Simulation summary

- orthorhombic Ta$_4$SbS [Pmma, orthorhombic]: DFT (r2SCAN) modulus of rigidity (G) 25 GPa, E 64 GPa
- K2Ba5Nb8O26 [Cm]: DFT (r2SCAN) E$_{form}$ -3.04 eV atom⁻¹
- cubic Sn$_3$Fe$_4$Hf$_4$Sb [P$\bar{4}$3m, cubic]: DFT (r2SCAN) volume 19.8 Å^3/atom
- BaCuP [P63/mmc], (10-12) surface: RPBE adsorption energy of atomic nitrogen at the GGA-RPBE level 0.75 eV
- KLiY2Ge2S6 [P21/m]: r2SCAN+rVV10 incompressibility 33 GPa
- monoclinic Al$_{10}$Cu$_3$Se$_{17}$ [C2, monoclinic], (11$\bar{2}$) surface: DFT (r2SCAN) γ$_{surf}$ 0.49 J m-2
- Sc3Ni7B2 [P63/mmc]: DFT (r2SCAN) density 6.59 g/cm3, energy relative to competing phases -12 meV/atom, E$_{coh}$ 5.30 eV atom⁻¹, DOS at the Fermi level 0.48 per eV per atom
- Cr6C5 [C2/m]: DFT (r2SCAN) volume 9.6 Å^3/atom
- monoclinic VAlO$_4$ [C2/m, monoclinic]: hybrid DFT (HSE06) theoretical min. direct gap 3.92 eV
- tetragonal InCu$_{15}$LiB$_{15}$S$_{32}$ [P$\bar{4}$, tetragonal]: B3LYP volume 15.2 Å^3/atom
- Sr2Al(PO4)(OH)4 [I-4]: derived from a search for surface states (r2SCAN) fraction of the bulk semilocal band gap retained at the surface 85 %
- cubic GeSO$_6$Se [P2$_1$3, cubic], $\mathrm{As_{Se}}$: the study of a defect (r2SCAN+rVV10, against HSE06's band edges, with one trapped carrier's self-interaction removed) impurity formation energy for a Fermi level at the center of the band gap 1.00 eV